Simulation summary

- BaHgSnSr in #216: r²SCAN a 8.258 Å
- AgBaGaMg2 in #107: r²SCAN theoretical bandgap 0.0 eV
- (100)-oriented MgSb2Sn2 surface in #36, 9.5 Å thick film: SG4 (remark: doubtful: it includes the strain energy of another functional's geometry) surface energy 0.5 J m⁻²
- cadmium(II) oxide in #87, point defect v_{Cd}^{0}, supercell size: 24 atoms: optB86b-vdW total spin moment per cell 2 μB, maximum site-projected spin moment 0.518 μB